Computed values

| Compound | Space group | Theory | Result |
|---|---|---|---|
| C₁₂H₁₂AgCuN₃O₇ | P1̄ | r²SCAN+rVV10 | electrons per atom (filled shells, Ag 4d) 9.8; band centre from the valence band top (filled shells, Ag 4d) -1.98 eV; electrons per atom (filled shells, Cu 3d) 9.2; band centre from the valence band top (filled shells, Cu 3d) -2.19 eV; electrons per atom (filled shells, C 2p) 2.6; band centre from the valence band top (filled shells, C 2p) -5.48 eV |
| CuHfF6 | C2/m | HSE06 | sizes of the largest moments within atomic spheres (Cu) 0.86 μB |
| SrAuVTe₃ | P2₁/m | r²SCAN+rVV10 | quadrupole coupling size (V) 2.01 MHz; highest NQR line (V) 0.427 MHz |
| Pr3TaO7 | Cmcm | r2SCAN | distance to the next valence band 0.03 eV |